Computed values

La₂Zn₂O₂Te₂Se in I4̄m2 by r2SCAN => bulk modulus 65 GPa
B₅CN₄ in Pmma by PBEsol => bulk modulus 367 GPa
SrMn(PO₄)₂ in C2/m by r²SCAN+U => bulk modulus 83 GPa
Zr3Fe4Al12 in P63/mmc by r2SCAN => bulk modulus 118 GPa
TlHf₂Se₄ in Cmcm by r²SCAN+rVV10 => bulk modulus 36 GPa
MAX-phase Zr₂InN by r2SCAN => bulk modulus 143 GPa
SbAs₃S₄F₆ in Pbcm by r²SCAN+rVV10 => bulk modulus 15 GPa
KAg3Mg4P4O16 in P63 by r2SCAN => bulk modulus 60 GPa
MnGa₃Nb₁₁WO₃₆ in P1 by r2SCAN => bulk modulus 100 GPa
HgCd₂O₂(OH)Cl in C2/m by r²SCAN+rVV10 => bulk modulus 32 GPa
Sc₂MgN in P6₃/mmc by r2SCAN => bulk modulus 79 GPa
TiNi₁₄Al in P4/mmm by r2SCAN => bulk modulus 208 GPa